When lanthanum yttrium indium sulfide (La2YIn3S6) [C2/m] (ε_biax = +2.25% in the (010) plane) is calculated with HSE06 (remark: doubtful), the electron effective mass m* is 1.44 mₑ.